Computed values

trigonal ordered ZnS0.25Se0.75 (P3m1), -1.5% biaxial strain parallel to (0001), zero out-of-plane strain / PBEsol / strain-induced change in total energy 5.023 meV atom⁻¹ / mean in-plane stress (negative in compression) -2.568 GPa
orthorhombic CdB2O4 (Cccm), uniaxial strain ∥ [100]: +0.8% / PBEsol / strain-induced change in total energy 0.831 meV atom⁻¹ / uniaxial stress (tension positive) 3.560 GPa
10H-SiC (P3m1), uniaxial strain ∥ [0001]: -1% / SevenNet-l3i5 (machine-learned potential) / strain-induced change in total energy 1.356 meV atom⁻¹ / uniaxial stress (tension positive) -4.163 GPa
monoclinic LiSO3F (C2/m), biaxially strained by -0.75% in the (001) plane / rVV10 / strain-induced change in total energy 0.253 meV atom⁻¹ / mean in-plane stress (negative in compression) -0.431 GPa
rhombohedral ordered Ca2NCl0.5I0.5 (R-3m), +2.4% biaxial strain parallel to (11-20), zero out-of-plane strain / r2SCAN / strain-induced change in total energy 10.07 meV atom⁻¹ / mean in-plane stress (negative in compression) 3.034 GPa
hexagonal ordered Si0.5Sn0.5 (P-6m2), biaxially strained by +1.6% in the (0001) plane / PBEsol / strain-induced change in total energy 5.690 meV atom⁻¹ / mean in-plane stress (negative in compression) 2.076 GPa
AgInTe2 (I-42d), -2.4% biaxial strain in the (100) plane / PBEsol / strain-induced change in total energy 5.176 meV atom⁻¹ / mean in-plane stress (negative in compression) -1.058 GPa
wurtzite ZnSe (P63mc), -3% biaxial strain in the (10-10) plane / PBEsol+D3(BJ) / strain-induced change in total energy 14.73 meV atom⁻¹ / mean in-plane stress (negative in compression) -3.666 GPa
SrAg6F8 (R-3), -3% uniaxial strain along [1-100] / PET-MAD-S 1.6 (machine-learned potential) / strain-induced change in total energy 0.763 meV atom⁻¹ / uniaxial stress (tension positive) -0.460 GPa
rhombohedral AlAuS2 (R-3m), biaxially strained by -1% in the (0001) plane / PET-MAD-S 1.6 (machine-learned potential) / strain-induced change in total energy 1.670 meV atom⁻¹ / mean in-plane stress (negative in compression) -1.430 GPa
ferroelectric TaLiO3, +4.5% biaxial strain parallel to (0001), zero out-of-plane strain / vdW-DF-cx / strain-induced change in total energy 33.76 meV atom⁻¹ / mean in-plane stress (negative in compression) 10.08 GPa
wolframite-type TaScO4, uniaxial strain ∥ [100]: -2% / PBEsol / strain-induced change in total energy 2.231 meV atom⁻¹ / uniaxial stress (tension positive) -3.021 GPa